Computed values

Compound; Space group; System; Method; Remark; Computed widest DOS gap near the Fermi level EF [eV]; Computed energy gap between occupied and unoccupied states [eV]
Fe2Se3O9; P6_3/m; -; WC; not the ground state; 0.395; 0.395
ordered Sc0.875Al0.125N; Cmmm; neutral Sc-site vacancy (site 2 of 3), 32-atom cell; LDA; -; 0.258; 0.000